DFT results

| crystal | space group | system | functional | result |
|---|---|---|---|---|
| C10H8AgClN2 | #15 | - | r2SCAN + SOC | energy separation of the spin-split valence bands 0.00 meV; VB spin-splitting coefficient α 0.00 eV Å; conduction band spin-splitting energy 0.00 meV; coefficient α of the linear-in-k spin splitting in the conduction band 0.00 eV Å |
| cobalt sulfide Co2S3 | #60 | - | HSE06 | theoretical min. direct gap 0.80 eV; theoretical electronic band gap E_g with SOC included 0.78 eV; theoretical direct band gap with SOC 0.78 eV |
| Ag4Te2S | C2/m | - | r²SCAN | nearest-neighbour bond length d(Ag–S) 2.58 Å; nearest-neighbour bond length d(Ag–Te) 2.85 Å |
| Sr2YMoO6 | C2/m | - | r2SCAN+U | ratio of bulk to shear moduli (K/G) 2.36; longitudinal wave speed c_L 6.50 km s⁻¹; speed of sound (transverse waves) 3.38 km s⁻¹; average sound speed v_avg 3.78 km s⁻¹; Debye temperature θ_D 468 K; lower limit of lattice thermal conductivity 1.3 W m⁻¹ K⁻¹ |
| calcium chromium fluoride CaCr2F12 | #2 | - | r2SCAN+U+rVV10 | site-averaged Cr spin moment (incl. induced contributions) 1 μB |
| Au2GeTe | #166 | - | r²SCAN | real relative permittivity (n² − k²) at 633 nm -21; dielectric loss factor ε″ at 633 nm wavelength 18 |
| Ba2Cu(AsO4)2 | P-1 | - | HSE06 | largest sphere-integrated Cu moment magnitude 0.74 μB |
| yttrium silver tin sulfide YAgSnS3 | #12 | - | r2SCAN shifted to the HSE06 gap | n at 589 nm along the indicatrix axis 5° from the crystallographic c axis 3.17; refractive index along the b axis at 589 nm 3.38; refractive index at 589 nm for light polarized almost perpendicular to the bc plane 3.86 |
| CrPd2 | Pnma | - | r²SCAN | density of states at the Fermi energy 1.00 per eV per atom |
| Y-Mg-Pt compound Y11Mg9Pt4 | #65 | - | r²SCAN | nearest-neighbour bond length d(Y–Pt) 2.84 Å; nearest-neighbour bond length d(Mg–Pt) 3.08 Å; nearest-neighbour bond length d(Y–Mg) 3.21 Å |
| Na2MnGeF6 | #146 | - | HSE06 | largest sphere-integrated Mn moment magnitude 4.27 μB |
| La6Si2Sb | #71 | - | r²SCAN | DOS at the Fermi level (SOC included) 0.72 per eV per atom |
| Ba3Fe2Ge4O14 | #5 | - | r2SCAN+U | stiffness coefficient c46 -7.2 GPa |
| Ba-Ni-Zn compound BaNiZn11 | #12 | - | r²SCAN | ratio of absorption cross-section to particle volume for a small sphere suspended in water at wavelengths of 400 to 700 nm 11 μm²/μm³; ratio of absorption cross-section to particle volume for a small sphere suspended in water at wavelengths of 700 to 1350 nm 3.4 μm²/μm³ |
| cesium silver uranium sulfide Cs2Ag2US4 | #12 | - | r2SCAN+rVV10 | energy above the ground-state hull 0.0 meV atom⁻¹; crystal binding energy relative to isolated atoms 4.17 eV per atom; density 5.83 g/cm³; formation energy per atom including spin-orbit coupling -1.249 eV per atom |
| strontium calcium yttrium telluride Sr3CaY3Te8 | #166 | - | r2SCAN+rVV10 | Bader volume averaged over Sr sites 20.3 Å³; Bader volume averaged over Ca sites 14.6 Å³; Bader volume averaged over Y sites 16.9 Å³; Bader volume averaged over Te sites 48.6 Å³ |
| magnesium vanadium oxide MgV2O4 | #1 | - | r2SCAN+U | hole effective mass at 8° from the a axis 9.1 m_0; hole effective mass at 9° from the normal to the ac plane 16 m_0 |
| Tl3Pu3TiS8 | R-3m | - | r2SCAN+rVV10 | m* of holes parallel to the (001) plane 1.5 m_0 |
| rubidium iron fluoride RbFeF4 | #123 | - | r2SCAN+U | average partial charge on rubidium by Bader partitioning 0.93 e; average partial charge on iron by Bader partitioning 2.15 e; average partial charge on fluorine by Bader partitioning -0.77 e |
| beta-PbO | #57 | - | r2SCAN+rVV10 | Pb-site V_zz -40.6 ×10²¹ V/m²; η_Q(Pb) 0.29; O-site V_zz 3.59 ×10²¹ V/m²; η_Q(O) 0.20; absolute value of the nuclear quadrupole coupling constant of oxygen 2.22 MHz; highest O NQR frequency 0.662 MHz |
| Hf2Ni6Pt | C2/m | - | r²SCAN | unscreened Drude plasma energy 3.48 eV; minimum Drude plasma frequency over polarization directions 3.20 eV; lowest plasmon frequency 13.85 eV; plasmonic quality factor −ε_1/ε_2 at 633 nm 0.10; solar-weighted absorptance of an optically thick sample 38 %; visible light transmittance of a 10 nm film 20 % |
| radium lanthanum manganese oxide Ra2La2Mn4O11 | #65 | - | HSE06 | theoretical min. direct gap 2.47 eV; theoretical electronic band gap E_g with SOC included 1.64 eV |
| Y-Sc-Rh compound YSc3Rh2 | #26 | - | r²SCAN | volume 21.0 Å³/atom |
| Ag-Au-Ga compound Ag2AuGa | #62 | - | r²SCAN | Bader volume averaged over Ag sites 17.4 Å³; Bader volume averaged over Au sites 21.3 Å³; Bader volume averaged over Ga sites 14.4 Å³ |
| Ba4CaSb3O12 | Im-3m | - | r²SCAN | Ba-site V_zz 0.75 ×10²¹ V/m²; η_Q(Ba) 0.00; absolute value of the nuclear quadrupole coupling constant of barium 4.26 MHz; highest Ba NQR frequency 2.13 MHz; Ca-site V_zz 0.00 ×10²¹ V/m²; Sb-site V_zz -24.8 ×10²¹ V/m² |
| cesium lanthanum yttrium telluride Cs3La2YTe6 | #12 | - | r2SCAN+rVV10 | nearest-neighbour bond length d(Y–Te) 3.12 Å; nearest-neighbour bond length d(La–Te) 3.24 Å; nearest-neighbour bond length d(Cs–Te) 3.78 Å |
| La2Pd3AuSn2 | P3m1 | - | r²SCAN | average partial charge on lanthanum by Bader partitioning 1.61 e; average partial charge on palladium by Bader partitioning -0.78 e; average partial charge on gold by Bader partitioning -1.01 e; average partial charge on tin by Bader partitioning 0.07 e |
| Sr2LaSbO6 | #14 | 121Sb Mössbauer parameters | r²SCAN | Sb isomer shift δ (vs. InSb) 8.03 mm/s; electric quadrupole interaction parameter eQV_zz for antimony -0.56 mm/s; Sb-site V_zz 1.28 ×10²¹ V/m²; η_Q(Sb) 0.91 |
| zinc vanadium oxide Zn2V2O7 | #2 | - | r²SCAN | electron m* at 29° relative to the a axis 4.1 m_0; electron effective mass at 44° from the c axis 7.0 m_0; m_e* at 20° from the (010) plane normal 14 m_0 |
| CuSeO4·5H2O | #2 | - | r2SCAN+rVV10 | nearest-neighbour bond length d(H–O) 0.97 Å; nearest-neighbour bond length d(Se–O) 1.64 Å; nearest-neighbour bond length d(Cu–O) 1.91 Å |
| cesium lead cadmium selenide Cs2PbCd2Se4 | #12 | - | r2SCAN+rVV10 shifted to the HSE06 gap | n at 589 nm along the indicatrix axis 7° from the crystallographic c axis 2.61; refractive index at 589 nm for light polarized almost perpendicular to the bc plane 2.68; refractive index along the b axis at 589 nm 2.70 |
| barium zirconium titanium oxide Ba4Zr3TiO12 | #123 | - | GW (G₀W₀@r2SCAN) | theoretical E_g 3.57 eV |